DFT results

| crystal | symmetry | system | functional | result |
|---|---|---|---|---|
| In₇GeIrO₈ | I4mm | temperature: 300 | Boltzmann equation in PET-MAD, on a structure that the potential relaxed and DFT didn't | proportion of lattice thermal conductivity due to interband phonon tunnelling at 300 K (Boltzmann transport, machine-learned interatomic potential) 5 %; fractional four-phonon scattering rate Γ4/Γ_tot of heat-carrying phonons at 300 K from the Boltzmann transport equation (BTE) using an ML interatomic potential 7 %; phonon MFP at 50% of cumulative κL at 300 K from the Boltzmann transport equation with an MLIP 76.3 nm |
| RhCuO₂ | P6₃/mmc | temperature: 300 | Boltzmann equation in PET-MAD, on a structure that the potential relaxed and DFT didn't | proportion of lattice thermal conductivity due to interband phonon tunnelling at 300 K (Boltzmann transport, machine-learned interatomic potential) 0.0 %; fractional four-phonon scattering rate Γ4/Γ_tot of heat-carrying phonons at 300 K from the Boltzmann transport equation (BTE) using an ML interatomic potential 15 %; phonon MFP at 50% of cumulative κL at 300 K from the Boltzmann transport equation with an MLIP 91.1 nm |
| SrLiAs | P6̄m2 | temperature: 300, grain: 50 | Boltzmann equation in PET-MAD, on a structure that the potential relaxed and DFT didn't | proportion of lattice thermal conductivity due to interband phonon tunnelling at 300 K (Boltzmann transport, machine-learned interatomic potential) 1 %; fractional four-phonon scattering rate Γ4/Γ_tot of heat-carrying phonons at 300 K from the Boltzmann transport equation (BTE) using an ML interatomic potential 29 %; phonon MFP at 50% of cumulative κL at 300 K from the Boltzmann transport equation with an MLIP 14.0 nm; aa component of the lattice thermal conductivity tensor at 300 K (phonon Boltzmann equation, ML interatomic potential) 3.70 W m⁻¹ K⁻¹; MLIP-BTE κl ∥ b at 300 K 3.70 W m⁻¹ K⁻¹; κL,c(300 K) from MLIP + phonon BTE 4.35 W m⁻¹ K⁻¹ |
| BiBaO₂Cl | Cmcm | temperature: 300 | Boltzmann equation in PET-MAD, on a structure that the potential relaxed and DFT didn't | proportion of lattice thermal conductivity due to interband phonon tunnelling at 300 K (Boltzmann transport, machine-learned interatomic potential) 4 %; fractional four-phonon scattering rate Γ4/Γ_tot of heat-carrying phonons at 300 K from the Boltzmann transport equation (BTE) using an ML interatomic potential 11 %; phonon MFP at 50% of cumulative κL at 300 K from the Boltzmann transport equation with an MLIP 17.9 nm |
| PtK₂Te₂ | Immm | temperature: 300 | Boltzmann equation in PET-MAD, on a structure that the potential relaxed and DFT didn't | proportion of lattice thermal conductivity due to interband phonon tunnelling at 300 K (Boltzmann transport, machine-learned interatomic potential) 3 %; fractional four-phonon scattering rate Γ4/Γ_tot of heat-carrying phonons at 300 K from the Boltzmann transport equation (BTE) using an ML interatomic potential 14 %; phonon MFP at 50% of cumulative κL at 300 K from the Boltzmann transport equation with an MLIP 25.9 nm |
| Pt₂PdCaO₆ | Cmmm | temperature: 300 | Boltzmann equation in PET-MAD, on a structure that the potential relaxed and DFT didn't | proportion of lattice thermal conductivity due to interband phonon tunnelling at 300 K (Boltzmann transport, machine-learned interatomic potential) 0.0 %; fractional four-phonon scattering rate Γ4/Γ_tot of heat-carrying phonons at 300 K from the Boltzmann transport equation (BTE) using an ML interatomic potential 5 %; phonon MFP at 50% of cumulative κL at 300 K from the Boltzmann transport equation with an MLIP 151.7 nm |
| Ge₃P₂ | C2/m | temperature: 300 | Boltzmann equation in PET-MAD, on a structure that the potential relaxed and DFT didn't | proportion of lattice thermal conductivity due to interband phonon tunnelling at 300 K (Boltzmann transport, machine-learned interatomic potential) 1 %; fractional four-phonon scattering rate Γ4/Γ_tot of heat-carrying phonons at 300 K from the Boltzmann transport equation (BTE) using an ML interatomic potential 7 %; phonon MFP at 50% of cumulative κL at 300 K from the Boltzmann transport equation with an MLIP 142.8 nm |
| LuLiO₂ | Pnma | temperature: 300 | Boltzmann equation in PET-MAD, on a structure that the potential relaxed and DFT didn't | proportion of lattice thermal conductivity due to interband phonon tunnelling at 300 K (Boltzmann transport, machine-learned interatomic potential) 6 %; fractional four-phonon scattering rate Γ4/Γ_tot of heat-carrying phonons at 300 K from the Boltzmann transport equation (BTE) using an ML interatomic potential 5 %; phonon MFP at 50% of cumulative κL at 300 K from the Boltzmann transport equation with an MLIP 32.9 nm |
| ZnLa₂O₂I₄ | P4̄m2 | temperature: 300 | Boltzmann equation in PET-MAD, on a structure that the potential relaxed and DFT didn't | proportion of lattice thermal conductivity due to interband phonon tunnelling at 300 K (Boltzmann transport, machine-learned interatomic potential) 3 %; fractional four-phonon scattering rate Γ4/Γ_tot of heat-carrying phonons at 300 K from the Boltzmann transport equation (BTE) using an ML interatomic potential 12 %; phonon MFP at 50% of cumulative κL at 300 K from the Boltzmann transport equation with an MLIP 14.7 nm |
| Be₂Na₂O₃ | C2/m | temperature: 300 | Boltzmann equation in PET-MAD, on a structure that the potential relaxed and DFT didn't | proportion of lattice thermal conductivity due to interband phonon tunnelling at 300 K (Boltzmann transport, machine-learned interatomic potential) 4 %; fractional four-phonon scattering rate Γ4/Γ_tot of heat-carrying phonons at 300 K from the Boltzmann transport equation (BTE) using an ML interatomic potential 10 %; phonon MFP at 50% of cumulative κL at 300 K from the Boltzmann transport equation with an MLIP 9.3 nm |
| Zn₂CaAs₂ | P3̄m1 | temperature: 300, grain: 50 | Boltzmann equation in PET-MAD, on a structure that the potential relaxed and DFT didn't | proportion of lattice thermal conductivity due to interband phonon tunnelling at 300 K (Boltzmann transport, machine-learned interatomic potential) 4 %; fractional four-phonon scattering rate Γ4/Γ_tot of heat-carrying phonons at 300 K from the Boltzmann transport equation (BTE) using an ML interatomic potential 7 %; phonon MFP at 50% of cumulative κL at 300 K from the Boltzmann transport equation with an MLIP 35.1 nm; κl,avg (grain size 50 nm, 300 K, MLIP-BTE) 2.51 W m⁻¹ K⁻¹ |
| WAlO₄ | Immm | temperature: 300 | Boltzmann equation in PET-MAD, on a structure that the potential relaxed and DFT didn't | proportion of lattice thermal conductivity due to interband phonon tunnelling at 300 K (Boltzmann transport, machine-learned interatomic potential) 2 %; fractional four-phonon scattering rate Γ4/Γ_tot of heat-carrying phonons at 300 K from the Boltzmann transport equation (BTE) using an ML interatomic potential 4 %; phonon MFP at 50% of cumulative κL at 300 K from the Boltzmann transport equation with an MLIP 42.6 nm |
| CeThN2Te | P4/mmm | temperature: 300 | Boltzmann equation in PET-OMat, on a structure that the potential relaxed and DFT didn't | proportion of lattice thermal conductivity due to interband phonon tunnelling at 300 K (Boltzmann transport, machine-learned interatomic potential) 1 %; fractional four-phonon scattering rate Γ4/Γ_tot of heat-carrying phonons at 300 K from the Boltzmann transport equation (BTE) using an ML interatomic potential 14 %; phonon MFP at 50% of cumulative κL at 300 K from the Boltzmann transport equation with an MLIP 22.1 nm |
| CoCuO₂ delafossite | - | temperature: 300, grain: 20 | Boltzmann equation in PET-MAD, on a structure that the potential relaxed and DFT didn't | proportion of lattice thermal conductivity due to interband phonon tunnelling at 300 K (Boltzmann transport, machine-learned interatomic potential) 0.0 %; fractional four-phonon scattering rate Γ4/Γ_tot of heat-carrying phonons at 300 K from the Boltzmann transport equation (BTE) using an ML interatomic potential 11 %; phonon MFP at 50% of cumulative κL at 300 K from the Boltzmann transport equation with an MLIP 135.8 nm; κl,avg (grain size 20 nm, 300 K, MLIP-BTE) 18.38 W m⁻¹ K⁻¹ |
| Zn₂Na₂O₃ | C2/m | temperature: 300 | Boltzmann equation in PET-MAD, on a structure that the potential relaxed and DFT didn't | proportion of lattice thermal conductivity due to interband phonon tunnelling at 300 K (Boltzmann transport, machine-learned interatomic potential) 6 %; fractional four-phonon scattering rate Γ4/Γ_tot of heat-carrying phonons at 300 K from the Boltzmann transport equation (BTE) using an ML interatomic potential 9 %; phonon MFP at 50% of cumulative κL at 300 K from the Boltzmann transport equation with an MLIP 14.3 nm |
| Er₃Sr₃TlTe₈ | R3̄m | temperature: 300 | Boltzmann equation in PET-OMat, on a structure that the potential relaxed and DFT didn't | proportion of lattice thermal conductivity due to interband phonon tunnelling at 300 K (Boltzmann transport, machine-learned interatomic potential) 14 %; fractional four-phonon scattering rate Γ4/Γ_tot of heat-carrying phonons at 300 K from the Boltzmann transport equation (BTE) using an ML interatomic potential 14 %; phonon MFP at 50% of cumulative κL at 300 K from the Boltzmann transport equation with an MLIP 9.1 nm |
| KNaBe2Sb2 | P-6m2 | temperature: 300, grain: 50 | Boltzmann equation in PET-MAD, on a structure that the potential relaxed and DFT didn't | proportion of lattice thermal conductivity due to interband phonon tunnelling at 300 K (Boltzmann transport, machine-learned interatomic potential) 0.0 %; fractional four-phonon scattering rate Γ4/Γ_tot of heat-carrying phonons at 300 K from the Boltzmann transport equation (BTE) using an ML interatomic potential 22 %; phonon MFP at 50% of cumulative κL at 300 K from the Boltzmann transport equation with an MLIP 41.7 nm; κl,avg (grain size 50 nm, 300 K, MLIP-BTE) 4.1 W m⁻¹ K⁻¹ |
| LiP2 | C2/m | temperature: 300 | Boltzmann equation in PET-MAD, on a structure that the potential relaxed and DFT didn't | proportion of lattice thermal conductivity due to interband phonon tunnelling at 300 K (Boltzmann transport, machine-learned interatomic potential) 3 %; fractional four-phonon scattering rate Γ4/Γ_tot of heat-carrying phonons at 300 K from the Boltzmann transport equation (BTE) using an ML interatomic potential 13 %; phonon MFP at 50% of cumulative κL at 300 K from the Boltzmann transport equation with an MLIP 32.5 nm |
| BaBi2S4 | Pnma | temperature: 300 | Boltzmann equation in PET-OMAD, on a structure that the potential relaxed and DFT didn't | proportion of lattice thermal conductivity due to interband phonon tunnelling at 300 K (Boltzmann transport, machine-learned interatomic potential) 23 %; fractional four-phonon scattering rate Γ4/Γ_tot of heat-carrying phonons at 300 K from the Boltzmann transport equation (BTE) using an ML interatomic potential 10 %; phonon MFP at 50% of cumulative κL at 300 K from the Boltzmann transport equation with an MLIP 26.8 nm |
| CsCu3O2 | P-3m1 | temperature: 300 | Boltzmann equation in PET-MAD, on a structure that the potential relaxed and DFT didn't | proportion of lattice thermal conductivity due to interband phonon tunnelling at 300 K (Boltzmann transport, machine-learned interatomic potential) 10 %; fractional four-phonon scattering rate Γ4/Γ_tot of heat-carrying phonons at 300 K from the Boltzmann transport equation (BTE) using an ML interatomic potential 17 %; phonon MFP at 50% of cumulative κL at 300 K from the Boltzmann transport equation with an MLIP 3.6 nm |
| PtHfSe2S2 | P-3m1 | temperature: 300 | Boltzmann equation in PET-MAD, on a structure that the potential relaxed and DFT didn't | proportion of lattice thermal conductivity due to interband phonon tunnelling at 300 K (Boltzmann transport, machine-learned interatomic potential) 0.0 %; fractional four-phonon scattering rate Γ4/Γ_tot of heat-carrying phonons at 300 K from the Boltzmann transport equation (BTE) using an ML interatomic potential 8 %; phonon MFP at 50% of cumulative κL at 300 K from the Boltzmann transport equation with an MLIP 83.5 nm |
| LuCo3O6 | C2/m | temperature: 300 | Boltzmann equation in PET-MAD, on a structure that the potential relaxed and DFT didn't | proportion of lattice thermal conductivity due to interband phonon tunnelling at 300 K (Boltzmann transport, machine-learned interatomic potential) 1 %; fractional four-phonon scattering rate Γ4/Γ_tot of heat-carrying phonons at 300 K from the Boltzmann transport equation (BTE) using an ML interatomic potential 3 %; phonon MFP at 50% of cumulative κL at 300 K from the Boltzmann transport equation with an MLIP 28.6 nm |
| LiCu2TaSe4 | P-42m | temperature: 300 | Boltzmann equation in PET-MAD, on a structure that the potential relaxed and DFT didn't | proportion of lattice thermal conductivity due to interband phonon tunnelling at 300 K (Boltzmann transport, machine-learned interatomic potential) 1 %; fractional four-phonon scattering rate Γ4/Γ_tot of heat-carrying phonons at 300 K from the Boltzmann transport equation (BTE) using an ML interatomic potential 18 %; phonon MFP at 50% of cumulative κL at 300 K from the Boltzmann transport equation with an MLIP 72.9 nm |
| BiAlO4 | I41md | temperature: 300 | Boltzmann equation in PET-MAD, on a structure that the potential relaxed and DFT didn't | proportion of lattice thermal conductivity due to interband phonon tunnelling at 300 K (Boltzmann transport, machine-learned interatomic potential) 4 %; fractional four-phonon scattering rate Γ4/Γ_tot of heat-carrying phonons at 300 K from the Boltzmann transport equation (BTE) using an ML interatomic potential 4 %; phonon MFP at 50% of cumulative κL at 300 K from the Boltzmann transport equation with an MLIP 46.3 nm |